Simulation summary

When TaReMo2P4 in Pmm2 (+2% biaxial strain in the (001) plane) is calculated with PBE, the density of states within about 0.2 eV of the Fermi level is 0.435 states/eV per atom, the energy relative to the unstrained cell is 14.56 meV/atom and the mean in-plane stress, positive in tension is 7.658 GPa.

We ran PBE on SrIn₂ in P6₃/mmc, hexagonal (under uniaxial strain of +2% in the [1-100] direction, other dimensions fixed) and found that its density of states within about 0.2 eV of the Fermi level is 0.188 states/eV per atom, its energy relative to the unstrained cell is 2.488 meV/atom and its uniaxial stress, positive in tension is 1.273 GPa.

We ran PBEsol on CoCu in P6₃/mmc, hexagonal (biaxially strained by +1.5% in the (0001) plane, cell otherwise fixed) and found that its density of states within about 0.2 eV of the Fermi level is 0.982 states/eV per atom, its mean Fermi velocity is 3.196 10⁵ m/s, its spin polarisation near the Fermi level is -64.72 %, its largest spin moment on one atom is 1.580 μB, its energy relative to the unstrained cell is 6.656 meV/atom and its mean in-plane stress, positive in tension is 7.180 GPa.

When Zr₂TiS₆ in P-3m1, trigonal is calculated with PBEsol, the density of states within about 0.2 eV of the Fermi level is 0.366 states/eV per atom.

When Hf₄CN₃ in Cmmm, orthorhombic is calculated with PBE, the density of states within about 0.2 eV of the Fermi level is 0.274 states/eV per atom.

We ran r²SCAN on CaCeRu₂O₆ in R32, rhombohedral (external pressure of 2 GPa) and found that its density of states within about 0.2 eV of the Fermi level is 0.457 states/eV per atom, its spin polarisation near the Fermi level is -99.76 % and its largest spin moment on one atom is 0.924 μB.

When Ta₃Ge in Pm-3n, cubic (with the lattice vectors of V₃Ge) is calculated with r²SCAN, the density of states within about 0.2 eV of the Fermi level is 0.840 states/eV per atom.

We ran optB88-vdW on ZrTiSi₂ in Pmn2₁, orthorhombic (biaxially strained by +2% in the (010) plane, cell otherwise fixed) and found that its density of states within about 0.2 eV of the Fermi level is 0.317 states/eV per atom.